{"formula": "Si(SiH3)2(OH)-H + HO2⁻ reaction (aqueous Si-H oxidation, cluster model of Si)", "case": "3 additional explicit water molecules, 1 M etchant, stepwise oxidation", "xc": "r²SCAN-D4/SMD//B3LYP-D4", "remark": "this method missed its lab check; the change with temperature is unreliable", "common logarithm of the transition-state theory (TST) rate per bond per second in 1 molar etchant at 80 °C": 8.0}
{"formula": "amorphous Al2O3 with 7.2 OH per 100 Å² of surface", "case": "MoCl5 adsorbed on a full inhibitor layer of CF3C2H4SH (bound by CF3C2H4SH + OH* → C3H4SF3* + H2O; 2.7 per nm²), less one molecule per cell,, 1.11 nm² supercell", "xc": "transition-state theory on optB88-vdW//r²SCAN+rVV10", "remark": "not checked against measurements; one patch of a glass that a learned potential made; the slab has a lower form; with estimated vibrations", "Arrhenius activation energy of molecular desorption at 400 °C [eV]": 1.94, "log10[k_des,mol (s⁻¹)] at 250 °C": 0.7, "log10[k_des,mol (s⁻¹)] at 400 °C": 4.9, "log10[k_des,mol (s⁻¹)] at 550 °C": 7.5}
{"formula": "hydroxylated rutile SnO2(110), with 4.7 terminal OH and 4.7 bridging OH per nm², after replacing 7.0 OH per nm² by F", "case": "1.29 nm² surface cell", "xc": "HSE06//r²SCAN+rVV10", "remark": "sensitive to the slab's thickness", "valence band maximum of the slab's upper half relative to vacuum [eV]": -10.20, "LUMO level of the upper half of the slab relative to vacuum [eV]": -6.84}
{"formula": "C2H6 on an otherwise clean Mo(110) surface", "case": "not dissociated, surface concentration 0.89E14 cm-2", "xc": "vdW-DF2", "remark": "the same calculation in r2SCAN+rVV10 missed its lab check", "E_ads (negative for stable adsorption) [eV]": -0.20}